At the transition-state theory on optB88-vdW//r2SCAN+rVV10 level, the reaction [C4H9S]* + Y(MeCp)3 → MeCp* + [C4H9S]Y(MeCp)2 (Y(MeCp)3 = tris(methylcyclopentadienyl)yttrium) at a full inhibitor layer of butanethiol (bound by BuSH + OH* → C4H9S* + H2O; 3.3 per nm²), less one molecule per cell, on a-HfO2 with an OH site density of 6.7 sites/nm² (1.19 nm² cell, gas at 10 Pa) (remark: not checked against measurements; from a constrained structure, not a true saddle; one patch of a glass that a learned potential made; the constraint may raise the top; the products lie above the transition state; the separated products may be too high; with estimated vibrations) shows a log10 of the net rate per site in s⁻¹, ignoring competing reactions (150 °C) of -20.2, a log10 of the net rate per site in s⁻¹, ignoring competing reactions (250 °C) of -12.6 and a log10 of the net rate per site in s⁻¹, ignoring competing reactions (350 °C) of -9.4.